crystal & space group & system & theory & remark & result \\
\hline
monoclinic HfO2 & - & Ta_Hf, charge 0, spin 1/2, about C1 symmetry, nucleus: O with 1 Ta at 2.14 Å and 3 Hf at 2.17 to 2.27 Å, 2.14 Å from the atom with the most spin & r2SCAN on HSE06 geometries & in a test radical the isotropic part was over 25% off the all-electron value & ¹⁷O isotropic hyperfine coupling constant -2.10 MHz; anisotropic ¹⁷O hyperfine coupling constant b (A∥ = a + 2b) -3.77 MHz \\
α-quartz SiO2 & #154 & B_Si-H_i, charge +1, spin 1/2, about C1 symmetry, nucleus: O with 1 B at 1.37 Å and 1 Si at 1.63 Å, 2.38 Å from the atom with the most spin & DD-PBE0 on HSE06 geometries & HSE06, which gave the structure, may spread the hole too far & ¹⁷O isotropic hyperfine coupling constant -1.04 MHz; anisotropic ¹⁷O hyperfine coupling constant b (A∥ = a + 2b) -2.42 MHz; e²qQ/h for ¹⁷O -6.76 MHz; atomic spin population (Voronoi partitioning) 0.011 electrons \\